Calculated properties

DFT-PBEsol predicts that the band of the bend of SiH bonded to three Si (6 modes per cell) at the reacting site after the step Si-H* + Hf(OMe)4 → Si-Hf(OMe)3* + MeOH on dimerized Si(100) slab (2×1 reconstruction, one terminal H per dimer atom) (cell covering 1.2 square nanometres) (remark: the product may have lower forms) has an intensity-weighted band center in the harmonic approximation of 586 cm⁻¹.
HSE06 ΔSCF on r²SCAN+rVV10 geometries predicts that a C atom (in a molecule with no bond to the surface; bonded to 2 H and 2 C; one of 2 alike) of intact adsorbed 3-hexyne on amorphous HfO2 with a surface OH density of 6.7 nm⁻² (coverage 0.84 × 10¹⁴ cm⁻²) (remark: its lab check passed, but had no case like this; one small patch, and a learned potential made the glass) has a BE(C 1s) relative to E_vac of the surface prior to adsorption (single-line experimental calibration) of 290.19 eV.
r²SCAN+rVV10 predicts that a C atom (in CH3F4W; bonded to 3 H and W) of the adsorbed product of the step O-WF5* + AlMe3 → O-WMeF4* + AlMe2F (earlier: WF6 binds at O-H and loses F as HF) on (101) surface of α-cristobalite SiO2 with a single-silanol density of 4.9 nm⁻² (coverage 0.61 × 10¹⁴ cm⁻²) (remark: the product may have lower forms) has a min. C-H bond distance of 1.09 angstrom, a length of the longest carbon–hydrogen bond of 1.10 angstrom, a d(C–W) of 2.11 angstrom and a perpendicular height above the outermost heavy atom of the adsorbate-free substrate of 2.5 angstrom.
rev-vdW-DF2//r²SCAN+rVV10 gives the removal of one surface atom as CuF2(g) on initially bare Cu(100), after adsorbing 11.8 F per nm² (1.01 nm² cell) (remark: not checked against measurements; a rebuilt layer, which a real surface needn't reach; an upper bound) a ΔE_removal at the most favorable site found, with any ligands drawn from the surface of 2.42 eV.
DD-PBE0 on HSE06 geometries predicts that a Mo substitutional on Ga (Mo_{Ga}) in wurtzite GaN (charge +1, spin 1, about C3v symmetry, nucleus: Mo with 4 N at 1.97 to 2.02 Å, part of the defect and with the most spin) (remark: not checked against measurements) has a molybdenum-95 NQCC of -0.50 MHz.
harmonic transition-state theory on RPBE//rev-vdW-DF2 gives the surface reaction Rh(cyclo[CH2CHCHCHCHCH])_ads → Rh_ads + cyclo[CH2CHCHCHCHCH]_ads on Rh(100) a log10 of the reverse rate coefficient in s⁻¹ per surface site at 300 °C, for unit coverages of the reacting species of 7.8.
r²SCAN with HSE06 band edges predicts that a Bi substitutional on Y (Bi_{Y}) in YAG (Y3Al5O12) (Ia-3d, No. 230) (remark: spin-orbit coupling matters here, and is left out; the host's gap may be too narrow) has an ε(2+/+) − Ev of 1.15 eV, an Ec − ε(2+/+) of 5.10 eV, an ε(+/0) − Ev of 1.59 eV and an Ec − ε(+/0) of 4.66 eV.
PBEsol on rescaled r²SCAN geometries gives Cl migration by the interstitial mechanism in NbN (P-6m2) (at rest Cl takes a site of N and pushes that atom out) (remark: not checked against measurements; the small cell strains the interstitial, raising its energy; the small cell strains the saddle, raising its energy; a lower path may have been missed; reaching this path from the most stable site may cost more) a migration energy for three-dimensional diffusion excluding zero-point energy of 3.86 eV and a migration energy Em for three-dimensional diffusion including r2SCAN ZPE of 3.84 eV.
rev-vdW-DF2 gives MoO2Br2(ads) → MoOBr2(ads) + O(ads) on Mo(110) at a Si precoverage of 10.7 nm⁻² (1.12 nm² of surface per periodic cell) a Mo–O distance in the transition state, breaking bond of 2.44 angstrom, a transition-state imaginary-mode wavenumber with immobile slab atoms, sign dropped of 126 cm⁻¹, a net Bader charge of the adsorbate at the transition state of -2.82 e and a ΔZPE‡ (forward) of -0.01 eV.
PBEsol on r²SCAN+rVV10 geometries gives silicon substituted on the hafnium site at the 180° domain wall on (010) in ferroelectric Pca2_1 Hf0.5Zr0.5O2 (tetragonal pattern kept, polar layers in register, cations ordered in planes alternating along c, -1% biaxial strain across the polar axis, charge 0, defect at (0, 0, 0) of the non-polar parent cell, one defect per 53 Å² of wall, wall moving with O staying in its cation tetrahedron) (remark: not checked against measurements) a domain-wall motion barrier without the defect, for the same wall area of 0.080 eV.
PBEsol on HSE06 geometries predicts that Y on Al's site next to Y on Al's site in α-Al2O3 (R-3c) (charge -1, spin 1/2, about C1 symmetry, nucleus: Y with 7 O at 2.08 to 3.05 Å, part of the defect and with the most spin) has a ∫(ρ↑ − ρ↓) dV over the atom's Voronoi cell of 0.250 electrons.
G0W0@ωB97X-D3(BJ)//ωB97X-D3(BJ) gives gaseous EtC≡CEt (name: 3-hexyne) a binding energy of occupied level 1, counted from the highest, with levels of like energy grouped of 9.6 eV, a binding energy of occupied level 2, counted from the highest, with levels of like energy grouped of 13.0 eV, a binding energy of occupied level 3, counted from the highest, with levels of like energy grouped of 13.2 eV, a binding energy of occupied level 4, counted from the highest, with levels of like energy grouped of 13.8 eV, a binding energy of occupied level 5, counted from the highest, with levels of like energy grouped of 15.7 eV and a binding energy of occupied level 6, counted from the highest, with levels of like energy grouped of 15.7 eV.